With r2SCAN, we obtain for LiPdBe2 (#123) a density of 4.79 g cm⁻³, an energy of cohesion of 3.49 eV per atom and a DOS(E_F) of 0.294 per eV per atom.

With PBEsol, we obtain for Li2IrPd (#166) a ρ(300 K) of 5.9 uOhm cm.

With r2SCAN, we obtain for SrLuPd (#189) an average volume per atom of 27.5 Å³ per atom.

With r2SCAN+rVV10, we obtain for Tl2Bi2SnO6 (#147) a density of 8.29 g cm⁻³, an E_hull (compound itself excluded from the hull) of 73 meV atom⁻¹ and an energy of cohesion of 4.04 eV per atom.